SbGaO3 (R3m) / MACE-MPA-0 (machine-learned potential) / single-crystal elastic constant C11 185.5 GPa / single-crystal elastic constant C12 93.30 GPa / single-crystal elastic constant C13 11.00 GPa / single-crystal elastic constant C33 130.9 GPa / single-crystal elastic constant C44 2.22 GPa
ZrNbPd12Sb2 (I4/mmm, tetragonal) / rev-vdW-DF2 / mean density of states in a window of roughly ±0.4 eV centred on EF 0.514 states/eV per atom
CoCuAl2 (P4/mmm, tetragonal) / PBEsol / mean density of states in a window of roughly ±0.2 eV centred on EF 0.439 states/eV per atom / mean Fermi velocity ⟨vF⟩ 4.996 10⁵ m/s / spin polarization near the Fermi level 2.61 % / largest atomic spin magnetic moment 0.382 Bohr magnetons
Ca3Ir2O6 (R-3c) / MACE-MPA-0 (machine-learned potential) / minimum optical phonon frequency ω_min at the Γ point (imaginary modes negative) 28.13 cm⁻¹
SrYAgSe3 (Cmcm, orthorhombic) / MACE-MPA-0 (machine-learned potential) / bulk modulus B 42 GPa
NaCuMnSe2 (Cm, monoclinic), (001) plane strained biaxially by -1.6% / HSE06 / net magnetization 0.0 μ_B/atom
Y2CuGe6 (Amm2, orthorhombic) / r2SCAN / average volume per atom 19 Å3/atom
BaSrCu2O8 (P1, triclinic) / HSE06 / calculated Eg 2.1 eV
carbon diselenide (Cmce, orthorhombic) / SOGGA11 (remark: doubtful: it includes the strain energy of another functional's geometry) / heat of formation 0.9 eV per atom
quadruple perovskite SrCu3Sn4O12 / B3PW91 / calculated Eg 3.2 eV
CsAgCdS2 (I-4m2, tetragonal) / BLYP / bulk modulus B 22 GPa
CdI2-type hafnium ditelluride, under uniaxial strain of -0.8% in the [11-20] direction / LDA / average volume per atom 28 Å3/atom
nitrogen (P-1, triclinic), under uniaxial strain of -0.75% in the [010] direction / MACE-MPA-0+D3(BJ) (machine-learned potential) / average volume per atom 23 Å3/atom
HfZr3S6Se2 (R-3m, rhombohedral) / LAK / calculated lowest direct band-gap energy E_dir 0.733 eV
LuGaSn2 (P4/nmm, tetragonal) / PET-OMAD-S (machine-learned potential) / average volume per atom 22 Å3/atom
Ti2NbWC3 (Cm, monoclinic), (001) plane strained biaxially by +1.2% / r2SCAN / average volume per atom 12 Å3/atom